{"formula": "amorphous InGaZnO4", "case": "O atom (bonded to 1 In, 1 Ga and 1 Zn; 3.72 Å from the defect) at interstitial H (charge -1; as H on metal; nearest metals Zn at 1.6 Å, Ga at 1.7 Å, Zn at 3.0 Å, Zn at 3.2 Å and Ga at 3.3 Å)", "xc": "r2SCAN meta-GGA", "remark": "not checked against measurements; a learned potential made the glass; usually not the lowest form at this charge; without the cell's charged background, about 0.2 eV higher per unit of positive charge; with the core hole its sign may differ", "initial-state O 1s core-level binding energy shift relative to the O average in the defect-free film [eV]": -0.17, "initial-state O 1s core-level binding energy shift relative to the same atom in the defect-free structure [eV]": 0.01}